Calculated properties

compound	space group	system	functional	distance of its best site from the core's centre (charge -2) [Å]	excess Voronoi volume of its best site in the clean core (charge -2) [%]
AlAs	F4̄3m	Al vacancy at the As-core 30° Shockley partial, Burgers vector 1/6⟨112⟩, line along ⟨110⟩, glide plane (111), core structure: glide set, with its core atoms paired along the line, one defect per 16.1 Å of line	r²SCAN	2.3	7.2